## amorphous gallium zinc oxide with an atomic Ga:Zn ratio of 1:5, Zn atom (bonded to 4 O and 1 H; to 4 O without the defect; 2.02 Å from the defect) at interstitial H (charge -1; as H on metal; nearest metals Zn at 1.7 Å, Zn at 2.0 Å, Zn at 2.4 Å, Zn at 2.5 Å and Zn at 2.9 Å)
r2SCAN meta-GGA results
remark: such values missed their lab check; a learned potential made the glass; usually not the lowest form at this charge
⁶⁷Zn quadrupole coupling C_Q (eQV_zz/h): -16.9 MHz
asymmetry η<sub>Q</sub> of the quadrupole coupling tensor: 0.74

## amorphous In-Zn oxide (In:Zn = 1:2), Zn atom (bonded to 4 O; 3.78 Å from the defect) at an O vacancy (charge 0; the missing O was bonded to 3 In and 2 Zn; nearest metals Zn at 1.6 Å, In at 1.9 Å, In at 2.4 Å, Zn at 2.4 Å and In at 2.7 Å)
LAK on r2SCAN geometries results
remark: such values missed their lab check; a learned potential made the glass; includes a lasting rearrangement of the glass
⁶⁷Zn quadrupole coupling C_Q (eQV_zz/h): -14.0 MHz

## amorphous multicomponent oxide with In, Ga and Zn cations in a mole ratio of 2:1:3, Zn atom (bonded to 4 O at 1.89 to 2.15 Å), defect-free, quenched sample 7
HSE06 on r2SCAN geometries results
remark: such values missed their lab check; a learned potential made the glass
⁶⁷Zn quadrupole coupling C_Q (eQV_zz/h): -26.5 MHz

## amorphous multicomponent oxide with In, Ga and Zn cations in a mole ratio of 1:3:2, Zn atom (bonded to 4 O; 3.76 Å from the defect) at an O vacancy (charge 0; the missing O was bonded to 2 Ga and 1 Zn; nearest metals Ga at 1.7 Å, Ga at 1.7 Å, Zn at 2.8 Å, Ga at 3.2 Å and Ga at 3.3 Å)
LAK on r2SCAN geometries results
remark: such values missed their lab check; a learned potential made the glass
⁶⁷Zn quadrupole coupling C_Q (eQV_zz/h): -21.2 MHz

## amorphous multicomponent oxide with In, Ga and Zn cations in a mole ratio of 2:1:2, Zn atom (bonded to 4 O; 3.58 Å from the defect) at an O vacancy (charge 0; the missing O was bonded to 2 In and 1 Ga; nearest metals In at 1.5 Å, In at 2.0 Å, Ga at 2.1 Å, Ga at 3.2 Å and Zn at 3.4 Å)
LAK on r2SCAN geometries results
remark: such values missed their lab check; a learned potential made the glass
⁶⁷Zn quadrupole coupling C_Q (eQV_zz/h): -21.8 MHz

## amorphous gallium zinc oxide with an atomic Ga:Zn ratio of 1:2, Zn atom (bonded to 4 O; 3.18 Å from the defect) at an O vacancy (charge 0; the missing O was bonded to 2 Ga and 1 Zn; nearest metals Zn at 1.5 Å, Ga at 1.9 Å, Ga at 2.4 Å, Zn at 3.2 Å and Zn at 3.4 Å)
HSE06 on r2SCAN geometries results
remark: such values missed their lab check; a learned potential made the glass
⁶⁷Zn quadrupole coupling C_Q (eQV_zz/h): 35.0 MHz

## amorphous In-Zn oxide (In:Zn = 1:5), Zn atom (bonded to 4 O; 3.01 Å from the defect) at interstitial H (charge +1; as a hydroxyl; nearest metals Zn at 2.3 Å, Zn at 2.4 Å, Zn at 2.6 Å, Zn at 2.7 Å and Zn at 2.8 Å)
LAK on r2SCAN geometries results
remark: such values missed their lab check; a learned potential made the glass; includes a lasting rearrangement of the glass
⁶⁷Zn quadrupole coupling C_Q (eQV_zz/h): 36.3 MHz

## amorphous In-Ga-Zn oxide (In:Ga:Zn = 1:3:6), Zn atom (bonded to 4 O; 2.47 Å from the defect) at interstitial H (charge +1; as a hydroxyl; nearest metals Zn at 2.5 Å, Zn at 2.5 Å, Zn at 2.6 Å, Ga at 3.1 Å and In at 3.6 Å)
r2SCAN meta-GGA results
remark: such values missed their lab check; a learned potential made the glass; includes a lasting rearrangement of the glass; the sign means little, as η is near 1
⁶⁷Zn quadrupole coupling C_Q (eQV_zz/h): -25.2 MHz
asymmetry η<sub>Q</sub> of the quadrupole coupling tensor: 0.97

## amorphous multicomponent oxide with In, Ga and Zn cations in a mole ratio of 1:2:1, Zn atom (bonded to 4 O; 2.49 Å from the defect) at interstitial H (charge -1; as a hydroxyl; nearest metals Zn at 2.5 Å, Zn at 2.5 Å, Ga at 2.6 Å, Ga at 2.6 Å and Ga at 2.9 Å)
r2SCAN meta-GGA results
remark: such values missed their lab check; a learned potential made the glass; metals trap two of the electrons, and in HSE06 such forms are almost never as stable as charge +1; includes a lasting rearrangement of the glass; the sign means little, as η is near 1
⁶⁷Zn quadrupole coupling C_Q (eQV_zz/h): 10.5 MHz
asymmetry η<sub>Q</sub> of the quadrupole coupling tensor: 0.94

## amorphous indium zinc oxide with an atomic In:Zn ratio of 1:1, Zn atom (neighbours O at 1.98, 1.99 and 2.01 Å; H at 1.61 Å; nearest metal Zn at 2.92 Å; 1.61 Å from the defect) at interstitial H (charge -1; as H on metal; nearest metals Zn at 1.6 Å, In at 2.0 Å, In at 2.7 Å, Zn at 2.7 Å and Zn at 2.8 Å)
r2SCAN meta-GGA results
remark: such values missed their lab check; a learned potential made the glass; usually not the lowest form at this charge; includes a lasting rearrangement of the glass
⁶⁷Zn quadrupole coupling C_Q (eQV_zz/h): -13.1 MHz
asymmetry η<sub>Q</sub> of the quadrupole coupling tensor: 0.69

## amorphous gallium zinc oxide with an atomic Ga:Zn ratio of 5:1, Zn atom (bonded to 4 O; to 5 O without the defect; 3.13 Å from the defect) at an O vacancy holding one H (charge +1; as H on metal; the missing O was bonded to 3 Ga; nearest metals Ga at 1.8 Å, Ga at 2.3 Å, Ga at 3.1 Å, Zn at 3.1 Å and Ga at 3.5 Å)
HSE06 on r2SCAN geometries results
remark: such values missed their lab check; a learned potential made the glass
⁶⁷Zn quadrupole coupling C_Q (eQV_zz/h): 27.7 MHz

## amorphous indium zinc oxide with an atomic In:Zn ratio of 5:1, Zn atom (bonded to 4 O at 1.92 to 2.22 Å), defect-free, quenched sample 5
HSE06 on r2SCAN geometries results
remark: such values missed their lab check; a learned potential made the glass
⁶⁷Zn quadrupole coupling C_Q (eQV_zz/h): 28.1 MHz

## amorphous indium zinc oxide with an atomic In:Zn ratio of 2:1, Zn atom (bonded to 4 O at 1.90 to 2.09 Å) (the higher in coupling of 2 such), defect-free, quenched sample 7
r2SCAN meta-GGA results
remark: such values missed their lab check; a learned potential made the glass
⁶⁷Zn quadrupole coupling C_Q (eQV_zz/h): -21.0 MHz
asymmetry η<sub>Q</sub> of the quadrupole coupling tensor: 0.86

## amorphous gallium zinc oxide with an atomic Ga:Zn ratio of 1:1, Zn atom (bonded to 3 O; 3.96 Å from the defect) at an O vacancy (charge +2; the missing O was bonded to 2 Ga and 1 Zn; nearest metals Ga at 2.7 Å, Ga at 3.2 Å, Ga at 3.3 Å, Zn at 3.4 Å and Ga at 3.5 Å)
LAK on r2SCAN geometries results
remark: such values missed their lab check; a learned potential made the glass; includes a lasting rearrangement of the glass
⁶⁷Zn quadrupole coupling C_Q (eQV_zz/h): 48.4 MHz

## amorphous Ga-Zn oxide (Ga:Zn = 2:1), Zn atom (bonded to 3 O; 3.89 Å from the defect) at an O vacancy holding two H (charge +2; as one H on metal and a hydroxyl; the missing O was bonded to 2 Ga and 1 Zn; nearest metals Ga at 1.8 Å, Ga at 1.9 Å, Zn at 3.2 Å, Ga at 3.4 Å and Ga at 3.5 Å)
LAK on r2SCAN geometries results
remark: such values missed their lab check; a learned potential made the glass
⁶⁷Zn quadrupole coupling C_Q (eQV_zz/h): 44.9 MHz

## amorphous multicomponent oxide with In, Ga and Zn cations in a mole ratio of 5:1:6, Zn atom (bonded to 4 O at 1.95 to 2.01 Å), defect-free, quenched sample 5
HSE06 on r2SCAN geometries results
remark: such values missed their lab check; a learned potential made the glass
⁶⁷Zn quadrupole coupling C_Q (eQV_zz/h): 11.6 MHz

## amorphous InGaZnO<sub>4</sub> with a low mass density of 5.53 g cm⁻³, Zn atom (neighbours O at 1.92, 1.92 and 2.06 Å; H at 1.72 Å; nearest metal In at 2.80 Å; 1.72 Å from the defect) at an O vacancy with one H 2.2 Å away (charge -1; as H on metal; the missing O was bonded to 2 In and 1 Ga; the metals nearest to the vacant site are In at 1.4 Å, In at 1.9 Å, Ga at 2.9 Å, Zn at 3.0 Å and Ga at 3.1 Å)
HSE06 on r2SCAN geometries results
remark: such values missed their lab check; a learned potential made the glass; it may ionize in a larger cell; metals trap two of the electrons, and in HSE06 such forms are almost never as stable as charge +1
⁶⁷Zn quadrupole coupling C_Q (eQV_zz/h): -29.3 MHz
asymmetry η<sub>Q</sub> of the quadrupole coupling tensor: 0.57

## amorphous In-Ga-Zn oxide (In:Ga:Zn = 1:1:4), Zn atom (bonded to 4 O; 3.74 Å from the defect) at an O vacancy with one H 4.2 Å away (charge -1; as H on metal; the missing O was bonded to 4 Zn; the metals nearest to the vacant site are Zn at 1.5 Å, Zn at 1.7 Å, In at 2.1 Å, Zn at 2.7 Å and Zn at 3.3 Å)
LAK on r2SCAN geometries results
remark: such values missed their lab check; a learned potential made the glass; it may ionize in a larger cell; metals trap two of the electrons, and in HSE06 such forms are almost never as stable as charge +1
⁶⁷Zn quadrupole coupling C_Q (eQV_zz/h): -15.0 MHz

## amorphous indium zinc oxide with an atomic In:Zn ratio of 1:3, Zn atom (bonded to 5 O; to 4 O without the defect; 2.67 Å from the defect) at interstitial H (charge -1; as a hydroxyl; nearest metals Zn at 2.5 Å, Zn at 2.6 Å, Zn at 2.7 Å, Zn at 2.7 Å and Zn at 2.8 Å)
HSE06 on r2SCAN geometries results
remark: such values missed their lab check; a learned potential made the glass; it may ionize in a larger cell; metals trap two of the electrons, and in HSE06 such forms are almost never as stable as charge +1; includes a lasting rearrangement of the glass
⁶⁷Zn quadrupole coupling C_Q (eQV_zz/h): -33.7 MHz

## amorphous multicomponent oxide with In, Ga and Zn cations in a mole ratio of 1:4:1, Zn atom (bonded to 4 O; 3.65 Å from the defect) at an O vacancy (charge 0; the missing O was bonded to 3 Ga; nearest metals Ga at 2.2 Å, Ga at 2.3 Å, Ga at 2.3 Å, Zn at 2.8 Å and Ga at 3.1 Å)
r2SCAN meta-GGA results
remark: such values missed their lab check; a learned potential made the glass; includes a lasting rearrangement of the glass
⁶⁷Zn quadrupole coupling C_Q (eQV_zz/h): -28.3 MHz
asymmetry η<sub>Q</sub> of the quadrupole coupling tensor: 0.51

## amorphous In-Ga-Zn oxide (In:Ga:Zn = 2:3:1), Zn atom (bonded to 5 O; 2.74 Å from the defect) at interstitial H (charge -1; as a hydroxyl; nearest metals Ga at 2.1 Å, Ga at 2.3 Å, In at 2.4 Å, Zn at 2.7 Å and Zn at 3.2 Å)
r2SCAN meta-GGA results
remark: such values missed their lab check; a learned potential made the glass; the structure isn't a minimum in HSE06; metals trap two of the electrons, and in HSE06 such forms are almost never as stable as charge +1
⁶⁷Zn quadrupole coupling C_Q (eQV_zz/h): -26.4 MHz
asymmetry η<sub>Q</sub> of the quadrupole coupling tensor: 0.55

## amorphous multicomponent oxide with In, Ga and Zn cations in a mole ratio of 1:1:2, Zn atom (bonded to 4 O; 3.82 Å from the defect) at interstitial H (charge +1; as a hydroxyl; nearest metals Zn at 2.4 Å, Zn at 2.6 Å, Zn at 2.8 Å, Ga at 2.9 Å and In at 3.0 Å)
HSE06 on r2SCAN geometries results
remark: such values missed their lab check; a learned potential made the glass; includes a lasting rearrangement of the glass
⁶⁷Zn quadrupole coupling C_Q (eQV_zz/h): 20.7 MHz